DFT results

compound; symmetry; system; method; formation energy with Fermi level in mid gap [eV]
Li5NbO5; C2/m, monoclinic; point defect V_Li, site 2a at 0 0 0, in the growth that favours it most; r²SCAN with HSE06 band edges; 0.64